With HSEsol, we obtain for a neutral vacancy on the Sr sublattice (4-fold site) in Sr<sub>5</sub>Ag<sub>3</sub> (Fmmm) (32-atom cell) an average DOS within approximately ±0.4 eV of the Fermi level of 0.600 states/eV per atom.

With HSEsol, we obtain for Cr substituting for Mo in MoNiP (Pnma) (1 in 8) an average DOS within approximately ±0.4 eV of the Fermi level of 0.410 states/eV per atom, a spin polarization near the Fermi level of 8.64 %, a total spin magnetic moment of the cell of 5.445 μ_B and a maximum atom-resolved spin moment of 3.352 μ_B.

Calculations on Tl on the Al site (site 3 of 5) in La<sub>2</sub>GaAl<sub>7</sub> (P-4m2) (14.3% Tl) with AM05 yield an average DOS within approximately ±0.4 eV of the Fermi level of 0.514 states/eV per atom.

With PBEsol, we obtain for Sr<sub>2</sub>LaRh<sub>4</sub>Sb<sub>3</sub> (C222) an average DOS within approximately ±0.4 eV of the Fermi level of 0.651 states/eV per atom.

Calculations on a neutral Sc-on-Pd antisite defect in ScPd<sub>2</sub>Pb (Fm-3m) (32-atom cell) with rMS-RPBEl yield an average DOS within approximately ±0.4 eV of the Fermi level of 0.465 states/eV per atom.

With rMGGAC, we obtain for Ni substituting for Li in β-LiPb (Pm-3m) (25% Ni) an average DOS within approximately ±0.4 eV of the Fermi level of 0.410 states/eV per atom.

Calculations on Ta substituting for Ti in Zr2TiGa2 (C2/m) (1 in 7) with HSE12 yield an average DOS within approximately ±0.4 eV of the Fermi level of 0.544 states/eV per atom.

Calculations on Ta substituting for V in BaRuV2O8 (P-3m1) (1 in 6) with vdW-DF-cx yield an average DOS within approximately ±0.4 eV of the Fermi level of 0.312 states/eV per atom, a spin polarization near the Fermi level of -67.21 %, a total spin magnetic moment of the cell of 5.881 μ_B and a maximum atom-resolved spin moment of 1.228 μ_B.

With HISS, we obtain for a neutral Rh-on-Mn antisite defect (site 3 of 3) in La<sub>2</sub>Mn<sub>3</sub>RhP<sub>4</sub> (P-4m2) (30-atom cell) an average DOS within approximately ±0.4 eV of the Fermi level of 0.321 states/eV per atom, a spin polarization near the Fermi level of -8.23 %, a total spin magnetic moment of the cell of 31.77 μ_B and a maximum atom-resolved spin moment of 3.977 μ_B.

With r2SCAN+SOC, we obtain for Sn on the Bi site in Cu<sub>4</sub>BiP<sub>10</sub> (R3m) (1 in 4) an average DOS within approximately ±0.4 eV of the Fermi level of 0.132 states/eV per atom.

With r2SCAN+SOC, we obtain for Ti on the W site (next to 12 V and 2 W) in V<sub>13</sub>W<sub>3</sub> (Amm2) (1 in 6) an average DOS within approximately ±0.4 eV of the Fermi level of 1.401 states/eV per atom.

With r2SCAN, we obtain for a neutral vacancy on the Hf sublattice in HfNi<sub>3</sub>Ge<sub>2</sub> (P6<sub>3</sub>/mmc) (36-atom cell) an average DOS within approximately ±0.4 eV of the Fermi level of 0.575 states/eV per atom.

With rVV10, we obtain for Mg on the vanadium site in corundum-type V<sub>2</sub>O<sub>3</sub> (R-3c) (6.25% Mg) an average DOS within approximately ±0.4 eV of the Fermi level of 0.723 states/eV per atom, a spin polarization near the Fermi level of 45.52 %, a total spin magnetic moment of the cell of 19.79 μ_B and a maximum atom-resolved spin moment of 1.506 μ_B.

With r2SCAN, we obtain for Sc on the Zr site in ZrRhGa (P-62m) (5.56% Sc) (remark: doubtful: the cells may differ in a second way, such as a distortion that only some of them made, so their differences needn't come from the stated change) an average DOS within approximately ±0.4 eV of the Fermi level of 0.511 states/eV per atom.

With PBEsol, we obtain for Rb substituting for Sr in SrTiVO5 (C2/c) (1 in 4) an average DOS within approximately ±0.4 eV of the Fermi level of 0.376 states/eV per atom, a spin polarization near the Fermi level of 44.51 %, a total spin magnetic moment of the cell of 2.894 μ_B and a maximum atom-resolved spin moment of 0.469 μ_B.

Calculations on a neutral vacancy on the Hf sublattice in ScHf<sub>2</sub>Pt<sub>9</sub> (P4/mmm) (24-atom cell) with r2SCAN yield an average DOS within approximately ±0.4 eV of the Fermi level of 0.611 states/eV per atom.